{"formula": "Hg₅S₄Se", "sg": "I4̄m2", "xc": "PBEsol", "lowest Γ-point phonon frequency excluding acoustic modes (imaginary reported as negative) [cm⁻¹]": 18.70}
{"formula": "BiSbTe₃", "case": "2D sheet, +3% biaxial strain in its plane", "xc": "PBEsol", "lowest Γ-point phonon frequency excluding acoustic modes (imaginary reported as negative) [cm⁻¹]": 42.12}
{"formula": "CdZnTe2", "sg": "P-4m2", "xc": "revPBE+D3(BJ)", "lowest Γ-point phonon frequency excluding acoustic modes (imaginary reported as negative) [cm⁻¹]": 33.81}
{"formula": "NbTaAg₂S₆", "sg": "Pmc2₁", "xc": "MACE-MPA-0 (machine-learned potential)", "lowest Γ-point phonon frequency excluding acoustic modes (imaginary reported as negative) [cm⁻¹]": 17.40}
{"formula": "ZrS2", "sg": "P-3m1", "xc": "optB88-vdW", "lowest Γ-point phonon frequency excluding acoustic modes (imaginary reported as negative) [cm⁻¹]": 145.5}
{"formula": "MoTi", "sg": "Cmmm", "case": "+1.2% shear strain between [100] and [010]", "xc": "EAM (force field)", "remark": "doubtful: it relaxed to a cell whose proportions differ from the given one's by over 8%", "lowest Γ-point phonon frequency excluding acoustic modes (imaginary reported as negative) [cm⁻¹]": 115.0}
{"formula": "InVO4", "sg": "I41/amd", "xc": "PET-OMAD-S (machine-learned potential)", "lowest Γ-point phonon frequency excluding acoustic modes (imaginary reported as negative) [cm⁻¹]": 40.46}
{"formula": "omega-Mo", "xc": "PBEsol", "lowest Γ-point phonon frequency excluding acoustic modes (imaginary reported as negative) [cm⁻¹]": -206.1}
{"formula": "SrYZnTaO6", "sg": "F-43m", "xc": "MACE-MPA-0 (machine-learned potential)", "lowest Γ-point phonon frequency excluding acoustic modes (imaginary reported as negative) [cm⁻¹]": -290.5}
{"formula": "C15 TaV2", "sg": "Fd-3m", "case": "+2% uniaxial strain along [001]", "xc": "AM05", "lowest Γ-point phonon frequency excluding acoustic modes (imaginary reported as negative) [cm⁻¹]": 152.8}
{"formula": "PNbO₄", "sg": "Cmmm", "xc": "PET-OMat-S (machine-learned potential)", "lowest Γ-point phonon frequency excluding acoustic modes (imaginary reported as negative) [cm⁻¹]": 152.3}
{"formula": "YLa₃N", "sg": "Pm3̄m", "xc": "PBE", "lowest Γ-point phonon frequency excluding acoustic modes (imaginary reported as negative) [cm⁻¹]": 82.24}